First-principles data

Q: What does r2SCAN+rVV10 give for C5H5CuIN3O (C2/c)?
A: The elastic tensor component C11 is 44.7 GPa, the elastic tensor component C12 is 10.1 GPa, the elastic tensor component C13 is 13.9 GPa, the elastic tensor component C22 is 24.6 GPa, the elastic tensor component C23 is 12.2 GPa and the elastic tensor component C33 is 23.0 GPa.

Task: estimate the r2SCAN result for strontium calcium rhodium nitride (SrCaRh2N2) (P-4m2).
Answer: elastic tensor component C11 343 GPa, elastic tensor component C12 54.7 GPa, elastic tensor component C13 60.0 GPa, elastic tensor component C33 102 GPa, elastic tensor component C44 36.2 GPa and elastic tensor component C66 29.6 GPa

Task: estimate the r2SCAN result for BiHP4O12 (P-1).
Answer: elastic tensor component C11 104 GPa, elastic tensor component C12 3.6 GPa, elastic tensor component C13 29.4 GPa, elastic tensor component C22 75.3 GPa, elastic tensor component C23 16.6 GPa and elastic tensor component C33 94.8 GPa

Task: estimate the r2SCAN result for Ag2BaGeF8 (P2/m).
Answer: elastic tensor component C11 80.3 GPa, elastic tensor component C12 35.6 GPa, elastic tensor component C13 29.5 GPa, elastic tensor component C22 119 GPa, elastic tensor component C23 35.8 GPa and elastic tensor component C33 54.0 GPa